We ran r²SCAN on Na3WO4Cl (P4/nmm) and found that its position of the strongest infrared absorption band is 841 1/cm, its highest infrared intensity among the vibrational modes is 1253 km/mol, its total infrared absorption intensity is 2765 km/mol and its highest polar longitudinal optical phonon frequency is 911 1/cm.

When kutnohorite CaMn(CO3)2 is calculated with HSE, the optical permittivity ε_opt is 2.78, the index of refraction is 1.67, the birefringence δ is 0.189, the reflectance R (hν < E_g) is 0.062 and the electronic polarizability is 9.98 Å³ per formula unit. Measurements on CaMn(CO3)2 (R-3) find a refractive index of 1.54 (kutnahorite, at 589 nm, along c) and a size of the birefringence of 0.19 (kutnahorite, at 589 nm).

We ran r²SCAN+rVV10 on SrMg2BiSb (P3m1, No. 156) (T/K = 300) and found that its frequency at 50% cumulative lattice thermal conductivity is 47 1/cm and its frequency at 90% cumulative lattice thermal conductivity is 88 1/cm.

We ran r²SCAN+SOC on YAuSn (P6_3mc, No. 186) (remark: The undoped crystal's own electrons and holes change the coefficient by 10 μV/K or more up to 10²⁰ per cm³ at 300 K, up to 10²⁰ at 600 K and up to 10²⁰ at 900 K, and the second set's often at heavier doping and lower temperature too. Those values, of which some even have their sign reversed, hang on the overlap, and on giving electrons and holes the same relaxation time. r2SCAN can close a real gap. HSE06 gives these bands no gap) and found that its intrinsic thermopower at 300 K is -17 uV/K, its intrinsic thermopower at 600 K is -20 uV/K and its intrinsic thermopower at 900 K is -18 uV/K.